## amorphous-phase InGaZnO₄, Zn atom (bonded to 4 O; 3.97 Å from the defect) at an O vacancy holding two H (charge +2; as one H on metal and a hydroxyl; the missing O was bonded to 1 In, 1 Ga and 1 Zn; nearest metals Zn at 1.9 Å, Ga at 2.0 Å, In at 2.5 Å, Ga at 2.7 Å and Ga at 3.1 Å)
LAK on r²SCAN geometries results
remark: such values missed their lab check; a learned potential made the glass
zinc-67 quadrupolar coupling C_Q: 30.4 MHz

## rock-salt ZnO doped with 8.33 at.% Cd (cation basis), zero stress, one Zn₄₄Cd₄O₄₈ special quasirandom structure (SQS)
HSE06 on r²SCAN+rVV10 geometries results
remark: the same calculation in r2SCAN+rVV10 missed its lab check
energy relative to the wurtzite-type (B4) structure: 256.6 meV per formula unit

## the aqueous conversion of [Zn(CH2N5)(H2O)5]⁺ (octahedral, singlet, ligand bound by 1 ring N) to [Zn(CH2N5)(H2O)4]⁺ (trigonal bipyramidal, singlet, ligand bound by 1 ring N), balanced by liquid water; ligand, in any protonation state: 5-aminotetrazolate
PBE0-D3(BJ)/SMD//B3LYP-D4 with no outer waters results
remark: not checked against measurements
Gibbs energy change under standard-state conditions at 25 °C: 3.2 kJ mol⁻¹

## splitting of SiI₂CH₂CHCH₂* into CH₂CHCH₂* + SiI₂* on the mixed cobalt/silicon-terminated CoSi(100) surface
r²SCAN+rVV10//rev-vdW-DF2 results
remark: not checked against measurements; a pose with a barely broken bond is lower; the slab's lower magnetic state isn't used
reaction energy for separately adsorbed reactants and products: -0.40 eV

## bare Mo(110), Mo(CO)6 adsorbed on a full inhibitor layer of pivalic acid (bound by tBuCOOH → C5H9O* + O* + ½ H2; 2.6 per nm²), 1.54 nm² cell, gas at 10 Pa
transition-state theory on rev-vdW-DF2//r²SCAN+rVV10 results
remark: not checked against measurements; with estimated vibrations
log10(θ) at adsorption-desorption equilibrium for the intact molecule, 250 °C, reactions ignored: -10.3

## Si–Lu pair (neutral atoms, isolated), ΔE = E_pair − ΣE_atom, lowest electronic state identified
scalar-relativistic PBE0 results
remark: not checked against measurements
potential energy of interaction with the atoms 0.25 Å apart: 9381.7 eV
potential energy of interaction with the atoms 0.3 Å apart: 5936.5 eV
potential energy of interaction with the atoms 0.35 Å apart: 3950.1 eV
potential energy of interaction with the atoms 0.4 Å apart: 2741.1 eV
potential energy of interaction with the atoms 0.45 Å apart: 1955.9 eV
potential energy of interaction with the atoms 0.5 Å apart: 1415.9 eV

## (001)-(2×1) surface of Si₀.₇₅Ge₀.₂₅ strained to silicon (−1.0%), hydrogen-terminated away from the reaction site, reaction Ge2H6(g) → GeH3* + GeH3* (dissociative adsorption) at the two atoms of one dimer (bare Ge and bare Ge), 2.36 nm² surface cell
rev-vdW-DF2//r²SCAN+rVV10 results
remark: r2SCAN+rVV10 missed its lab check on barriers; one random arrangement of the alloy; other bonds change too; the product isn't quite the equation's
energy barrier of the reverse step: 0.93 eV

## Ru(CH₂CHCH₂)* + O* → Ru(CH₂CHCH)* + OH* step on the (0001) surface of Ru
harmonic transition-state theory on RPBE//rev-vdW-DF2 results
log₁₀(k_1/s⁻¹), forward step, per site with θ = 1 for each adsorbed reactant, T = 200 °C: -5.3
log₁₀(k_1/s⁻¹), forward step, per site with θ = 1 for each adsorbed reactant, T = 300 °C: -2.2
log₁₀(k_1/s⁻¹), forward step, per site with θ = 1 for each adsorbed reactant, T = 400 °C: 0.0
log₁₀(k_−1/s⁻¹), reverse step, per site with θ = 1 for each reacting adsorbate, T = 300 °C: 5.8

## gas-phase dissociation SiF3(OEt) → SiF3 + OEt
ωB97M-V//ωB97X-D3(BJ) results
remark: not checked against measurements; a structure keeps a stray imaginary mode
bond dissociation energy at 0 K: 5.39 eV

## a regular Zn-O bond near the interface of amorphous Al2O3 on amorphous InGaZn4O7, 0.2 Å into the amorphous Al2O3 from interface 1, total charge 0, reaction: among the atoms of Zn-O + HF, a step that breaks Zn-O, O-H, O-Al, Al-O, Al-O, Al-O, Al-O and F-H and forms Ga-O, O-Al, O-Al, O-Al, Al-O, Al-F, Al-O, Al-O, Al-O, Al-F, Al-O and O-H
r²SCAN+rVV10 results
remark: one path at one site in one model; a more direct path may be much lower; an end point may not be fully relaxed; more than one step, with one saddle converged; the path dips below its start; not checked against measurements
E_TS − E_IS: 0.25 eV

## initially unpassivated iridium (111) surface with iodine adsorbed to an areal density of 5.2 atoms/nm², removal of one surface atom as IrI3(g), 0.76 nm² surface cell
rev-vdW-DF2//r²SCAN+rVV10 results
remark: not checked against measurements; an upper bound
energy of removal at the most favourable site found, using surface ligands where any are needed: 8.90 eV

## Zr substituting for Ni at the Σ9 (221)[1-10] symmetric tilt grain boundary in CsCl-type NiAl, GB coverage of one Zr atom per 0.25 nm², uniaxial strain along the GB normal at 0 K with no lateral strain, 56-site bicrystal supercell, shortest dimension 4.0 Å, 14 Å between GBs, zero strain at the solute-free bicrystal length, positive in tension
RPBE results
remark: a lower structure of the boundary may exist; a rearranged structure's, as it has already given way in part
normal traction at 12% strain: 11.4 GPa
normal traction at 15% strain: 13.9 GPa
normal traction at 18% strain: 15.8 GPa
normal traction at 19.5% strain: 16.4 GPa
normal traction at 20.25% strain: 16.7 GPa
normal traction at 21% strain: 11.2 GPa

## Mo/o-Hf₀.₅Zr₀.₅O₂/Mo stack in short circuit ((001)-oriented Pca2_1 film, (110)-oriented metal), 8 cation planes thick, ordered alloy, bcc Mo strained to fit the film, abrupt single-domain model, polarization counted from cubic fluorite, with Ta in place of all the outermost cations and 1/2 O added for each outermost cation at its top interface, polarized away from the top interface
HSE06 band edges on the r²SCAN+rVV10 line-up results
remark: this method missed its lab check
electron Schottky barrier height with polarization pointing away from the interface: 2.45 eV
conduction-band offset from the electrode Fermi level (P toward the interface): 1.90 eV
hole Schottky barrier height with polarization pointing away from the interface: 3.33 eV
Schottky barrier for holes Φ_Bp (P toward the contact): 3.89 eV

## zinc-blende Ge₀.₅Si₀.₅ in F4̄3m, Fe interstitial defect, ordered structure, neutral charge state, 2 unpaired electrons, defect concentration 1×10²⁰ cm⁻³
HSE06 (partly with r²SCAN force constants) + T-matrix and Boltzmann transport results
remark: the same calculation in r2SCAN missed its lab check; leaves out scattering by the defect's spin or reorientation; from a small supercell, whose images affect the defect strongly; the real, disordered material conducts heat much less well
lattice contribution to the thermal conductivity at 200 K: 106 W m-1 K-1
lattice contribution to the thermal conductivity at 400 K: 59.6 W m-1 K-1
lattice contribution to the thermal conductivity at 600 K: 43.2 W m-1 K-1

## Be₁₇Zr₂ in R3̄m, at the r2SCAN equilibrium geometry
HSE06 + Boltzmann transport with a constant mean free path results
remark: the same calculation in r2SCAN missed its lab check
single-band carrier concentration at 295 K from the absolute value of the mean R_H: 4.78 ×10²² cm⁻³
Hall mobility per nanometre of carrier mean free path (T = 295 K): 0.710 cm² V⁻¹ s⁻¹

## dissociation of cyclo[C(CH₂CH₃)(SiI)CHCHCHCH]* into cyclo[C(CH₂CH₃)(Si)CHCHCHCH]* and I* on the Si-terminated IrSi(011) surface (axes b < a < c)
optB88-vdW//rev-vdW-DF2 results
remark: the same calculation in rev-vdW-DF2 missed its lab check; the saddle has no imaginary mode on a rigid slab
activation barrier relative to the adsorbed reactant: 0.13 eV

## a free-standing (001) film of 6 cation layers cut from polar orthorhombic (Pca21) HfO2, polar axis c, 1×2 cell, with 2 × (OH⁻ added on the positive face and H⁺ added on the negative face), doped with 2 Al for Hf and 1 O vacancy per 52 Å² cell, dopants in the outermost cation layer at the polarization's positive face
r²SCAN+rVV10 results
remark: not checked against measurements; includes a lasting rearrangement of the host
dopant solution energy with corundum Al2O3 and monoclinic HfO₂ as reservoirs: 0.262 eV per Al

## gas-phase ion-pair formation e⁻ + SnMe3(OiPr) → SnMe3⁻ + OiPr⁺ (rearranged) + e⁻
PBE0-D3(BJ)//ωB97X-D3(BJ) results
remark: not checked against measurements
thermodynamic threshold energy at 0 K: 7.57 eV

## HfN in Fm-3m, interstitial W
PBEsol on r²SCAN geometries results
remark: not checked against measurements
W defect formation energy (reference: elemental bulk W): 11.69 eV

## gaseous TaCl2I, name: dichloroiodotantalum
ωB97M-V//ωB97X-D3(BJ) results
remark: not checked against measurements; probably a little low, as the bonds to iodine come out too short
anion VDE: 1.88 eV

## an O vacancy near the interface of amorphous ZrO2 on amorphous SiO2, 0.3 Å into the amorphous ZrO2 from interface 1, total charge 0, reaction: the O vacancy + H2 → 2 H on its cations
HSE06 + transition-state theory with a kT/h prefactor results
remark: one path at one site in one model; the H2 is bound to the site; not checked against measurements
log10 k_r (s⁻¹, ZPE-corrected, T = 125 °C): -2.8
log10 k_r (s⁻¹, ZPE-corrected, T = 400 °C): 3.9

## fragmentation pathway [SiH₃Br]⁺ → SiH₃ + [Br]⁺ (gas phase)
ωB97M-V//ωB97X-D3(BJ) results
remark: not checked against measurements
ΔE of dissociation at 0 K: 5.15 eV

## Mn–Ag pair (neutral atoms, isolated), ΔE = E_pair − ΣE_atom, lowest electronic state identified
scalar-relativistic ωB97M-V results
remark: not checked against measurements
potential energy of interaction with the atoms 0.25 Å apart: 11880.9 eV
potential energy of interaction with the atoms 0.3 Å apart: 7621.1 eV
potential energy of interaction with the atoms 0.35 Å apart: 5123.6 eV
potential energy of interaction with the atoms 0.4 Å apart: 3569.0 eV
potential energy of interaction with the atoms 0.45 Å apart: 2563.1 eV
potential energy of interaction with the atoms 0.5 Å apart: 1892.4 eV

## CH₃CH(CH₃)N(ads) on NiSi(111) with Ni/Si termination
optB88-vdW//rev-vdW-DF2 results
remark: the same calculation in rev-vdW-DF2 missed its lab check
E_form (ref. CH₄(g), NH₃(g), H₂(g)): 0.95 eV

## α-cristobalite SiO₂(101) surface with 4.9 single silanol groups per nm², C atom (bonded to 3 H and Ga; one of 3 alike) of intact adsorbed GaMe3, adsorbed at an areal density of 0.61/nm²
r²SCAN on r²SCAN+rVV10 geometries results
net Bader charge of the carbon atom in the ground state: -0.40 e
Bader charge on C in the core-hole state, including the charge of the hole: -1.21 e
Bader electron gain ΔN of the adsorbate in response to core ionization (overestimates the transferred charge): 0.07
spread of the C 1s initial-state shifts across like atoms (highest minus lowest): 0.20 eV

## gas-phase dissociation YHEt2⁻ (rearranged) → YHEt + C2H5⁻
ωB97M-V//ωB97X-D3(BJ) results
remark: not checked against measurements
ΔE of dissociation at 0 K: 3.55 eV

## AlCpI2 adsorbed on Al-terminated θ-CuAl2(001)
r²SCAN+rVV10//rev-vdW-DF2 results
remark: the same calculation in rev-vdW-DF2 missed its lab check; an adsorbate has partly split
ΔE_ads (negative for stable adsorption): -1.98 eV
formation energy w.r.t. Al(s) + CH₄(g) + HI(g) + H₂(g): 2.47 eV

## clean (110) surface of tungsten, reaction HfCp2Me2 → Hf(C5H5)2Me* + Me* (HfCp2Me2 = bis(cyclopentadienyl)dimethylhafnium) at a full inhibitor layer of ethanol (bound by EtOH → C2H5O* + ½ H2; 6.7 per nm²), 1.48 nm² supercell
optB88-vdW//r²SCAN+rVV10 results
remark: not checked against measurements; its electronic state is in doubt; the inhibitors move aside, over an unknown barrier
transition-state energy relative to the separated reactants: 2.98 eV
transition-state energy relative to the adsorbed state: 3.75 eV
inhibitor-induced shift in transition-state energy (inhibited minus uninhibited surface, each at its best site): 4.53 eV

## amorphous In-Ga-Zn oxide (In:Ga:Zn = 3:1:1), In atom (neighbours O at 2.07, 2.07, 2.16, 2.19 and 2.37 Å; nearest metal In at 3.32 Å; 2.62 Å from the defect) at an O vacancy (charge +1; the missing O was bonded to 4 In; nearest metals In at 2.1 Å, In at 2.2 Å, In at 2.6 Å, In at 2.6 Å and In at 3.7 Å)
LAK on r²SCAN geometries results
remark: a learned potential made the glass; the structure isn't a minimum in HSE06; it may ionize in a larger cell; this form is never the stable one in HSE06
s-like net spin within the atom's PAW radius: 0.003 electrons
p-orbital spin population in the atom's PAW sphere: -0.001 electrons
on-site d spin population (PAW sphere): 0.001 electrons

## α-alumina in R3̄c, complex of substitutional C on the O site and substitutional N on the O site, charge 0, spin 1/2, about C1 symmetry, nucleus: O with 3 Al at 1.79 to 1.86 Å, 2.56 Å from the atom with the most spin
r²SCAN on HSE06 geometries results
remark: in a test radical the isotropic part was over 25% off the all-electron value
Fermi contact hyperfine coupling a_iso of ¹⁷O: -17.6 MHz
¹⁷O dipolar hyperfine coupling T (A∥ = a_iso + 2T): -7.10 MHz

## Pt₂LuB in P6₂22, at the r2SCAN equilibrium geometry
PBEsol + Boltzmann transport with a constant mean free path results
remark: the same calculation in r2SCAN missed its lab check; the mean Hall coefficient's sign depends on the scattering that is assumed
ordinary Hall coefficient for B ∥ a and ω_cτ ≪ 1 at 295 K (R_H < 0 for electrons): 22.1 ×10⁻¹⁰ m³/C
ordinary part of the weak-field Hall coefficient at 295 K for H//c (R_H < 0 if electron-like): 13.3 ×10⁻¹⁰ m³/C
295 K ordinary Hall coeff. (low field, avg. over directions, − for electrons, + for holes): 19.2 ×10⁻¹⁰ m³/C

## clean β-Si₃N₄(0001) surface, Ru atom (bonded to H and 9 C, and to Si of the surface) of intact adsorbed RuCp2, adsorbed at an areal density of 0.67/nm²
PBEsol ΔSCF on r²SCAN+rVV10 geometries results
remark: its lab check passed, but had no case like this; the surface is metastable, as it has a lower form; partly dissociated, with a bond stretched by over 18%; its calibration, in a metal, may not carry over; less sure, as electrons probably drifted into a level that the hole pulls down; less sure for a transition metal in a compound
Ru 3d5/2 XPS peak position on a binding-energy scale zeroed at the adsorbate-free surface's vacuum level and calibrated with one measured line: 287.27 eV